First-principles data

Formula, Symmetry, Theory, Result
Al4AsP3, "P-43m, No. 215", GGA-PBEsol, theoretical density 2.719 g/cm³; average nearest-neighbor distance 2.385 Å; length of lattice vector a 5.522 Å; average bond length from P to its 4 closest atoms 2.378 Å; average bond length from As to its 4 closest atoms 2.433 Å
Sn3PbS4, Pm-3m, GGA-PBEsol, theoretical density 5.939 g/cm³; average nearest-neighbor distance 2.891 Å; length of lattice vector a 5.783 Å; average bond length from Pb to its 6 closest atoms 2.891 Å; average bond length from Sn to its 6 closest atoms 2.891 Å
PbSnI4, "P2/m, No. 10", PBE+D3(BJ), theoretical density 5.626 g/cm³; average nearest-neighbor distance 3.199 Å; average bond length from Pb to its 6 closest atoms 3.235 Å; average bond length from Sn to its 6 closest atoms 3.192 Å
InAl5P6, "P31m, No. 157", GGA-PBE, theoretical density 2.783 g/cm³; average nearest-neighbor distance 2.395 Å; length of lattice vector a 6.815 Å; c lattice constant 6.463 Å; average bond length from In to its 4 closest atoms 2.559 Å; average bond length from Al to its 4 closest atoms 2.387 Å
Ta3CP2, "R32, No. 155", GGA-PBEsol, theoretical density 12.05 g/cm³; average nearest-neighbor distance 2.411 Å; length of lattice vector a 5.588 Å; c lattice constant 9.433 Å; average bond length from P to its 6 closest atoms 2.470 Å; average bond length from C to its 6 closest atoms 2.388 Å
NiPtMnCo2Fe5, "Pm, No. 6", GGA-PBEsol, theoretical density 10.21 g/cm³; average nearest-neighbor distance 2.426 Å; length of lattice vector a 6.301 Å; lattice parameter b 2.767 Å; c lattice constant 6.597 Å; conventional unit cell angle β 93.85 degrees
HgPb2SnSeTe3, "Pm, No. 6", GGA-PBEsol, theoretical density 8.023 g/cm³; average nearest-neighbor distance 2.882 Å; length of lattice vector a 7.504 Å; lattice parameter b 4.499 Å; c lattice constant 7.608 Å; conventional unit cell angle β 105.6 degrees
Hf3P2Se2S, "Amm2, No. 38", GGA-PBE, theoretical density 7.996 g/cm³; average nearest-neighbor distance 2.593 Å; length of lattice vector a 3.543 Å; lattice parameter b 12.60 Å; c lattice constant 7.329 Å; average bond length from S to its 3 closest atoms 2.491 Å
Ga5Ba, "P6/mmm, No. 191", r²SCAN, theoretical density 6.022 g/cm³; average nearest-neighbor distance 2.839 Å; length of lattice vector a 4.564 Å; c lattice constant 7.429 Å; average bond length from Ga to its 4 closest atoms 2.730 Å
Ti4Sr2PbBaO12, "P4/mmm, No. 123", r²SCAN, theoretical density 6.124 g/cm³; average nearest-neighbor distance 2.125 Å; length of lattice vector a 5.573 Å; c lattice constant 7.886 Å; average bond length from Ba to its 12 closest atoms 2.813 Å; average bond length from Pb to its 12 closest atoms 2.809 Å
Ge2HfSiN4O2, "P1, No. 1", GGA-PBE, theoretical density 4.788 g/cm³; average nearest-neighbor distance 1.777 Å; length of lattice vector a 5.235 Å; lattice parameter b 5.736 Å; c lattice constant 5.744 Å; average bond length from Si to its 4 closest atoms 1.723 Å
Ga4In3ScN8, "P1, No. 1", GGA-PBEsol, theoretical density 6.144 g/cm³; average nearest-neighbor distance 1.994 Å; length of lattice vector a 6.351 Å; lattice parameter b 6.386 Å; c lattice constant 6.671 Å; average bond length from In to its 4 closest atoms 2.134 Å